YP5 (P21/m), P vacancy, site 4f at 0.29 0.53 0.4 by DFT-HSE06 => (+/0) level relative to the valence band maximum 0.67 eV, (+/0) level's depth below the conduction band minimum 0.04 eV
cubic perovskite cesium calcium fluoride (Pm-3m, cubic), v_F by DFT-HSE06 => (+/0) level relative to the valence band maximum 6.90 eV, (+/0) level's depth below the conduction band minimum 2.34 eV, (0/-) level relative to the valence band maximum 8.60 eV, (0/-) level's depth below the conduction band minimum 0.64 eV
SrGe2O5(0 1 1) surface (C2/c, monoclinic), outermost layer O, subsurface O, O and SrO, from the bulk band edges by DFT-HSE06 => conduction band minimum below the vacuum level 2.9 eV
AgAuTeSe3 (P21/m, monoclinic), N_Se, Wyckoff site 2e at 0.4, 0.25, 0.35, growth conditions giving the lowest defect formation energy by r²SCAN+rVV10 with HSE06 band edges => energy of defect formation with the Fermi level at the gap centre 3.44 eV
Ca3GeN3 (R-3), (01-12) surface, ending in Ca over N by DFT-r2SCAN => directionally averaged tensile surface stress 0.0 N/m
Mn3Al2B2(0 1 0) surface (Cmmm, orthorhombic), outermost layer half a layer of Mn, subsurface Al by DFT-r2SCAN => E_surf 1.8 J/m2
CdZnSeS(10-10) surface (P3m1, trigonal), outermost layer CdSe, subsurface ZnS, from the bulk band edges by DFT-HSE06 => ionization potential (IP) 6.3 eV
HP2-SiS2 (P21/c), S on Si's site, site 4e at 0.2 0.13 0.66 by r²SCAN with HSE06 band edges => (-/2-) level relative to the valence band maximum 2.69 eV, (-/2-) level's depth below the conduction band minimum 1.17 eV